ordered Sr₀.₇₅Ca₀.₂₅Al₂ (space group Cm) | DFT-HSE06 | density of states within about 0.4 eV of the Fermi level 0.420 states/eV per atom
BaGaGe (space group P63/mmc), Si substituting for Ge, 25% Si | WC | density of states within about 0.4 eV of the Fermi level 0.475 states/eV per atom
Zr4GaAl (space group P4/mcc), Pb substituting for Ga, 1 in 4 | HSEsol | density of states within about 0.4 eV of the Fermi level 0.743 states/eV per atom
Ir1 O4 Ru1 (space group I4₁md) | OFR2 | density of states within about 0.4 eV of the Fermi level 0.483 states/eV per atom
Cu2 Ru1 Sc8 (space group C2/m) | r²SCAN+SOC | density of states within about 0.4 eV of the Fermi level 0.721 states/eV per atom
Co1 Pt1 Ti1 W1 (space group Pmmm), substitutional Ir impurity at the Pt site (Ir_Pt), 1 in 8 | r²SCAN+rVV10+SOC | density of states within about 0.4 eV of the Fermi level 0.821 states/eV per atom
Ca1 Pd3 Si2 (space group Imm2), substitutional Y impurity at the Ca site (Y_Ca) (site 2 of 2), 1 in 6 | TM | density of states within about 0.4 eV of the Fermi level 0.394 states/eV per atom
Ge2 Mo1 Si6 W3 (space group C2/m), neutral Ge vacancy (V_Ge), 36-atom cell | HSEsol | density of states within about 0.4 eV of the Fermi level 0.251 states/eV per atom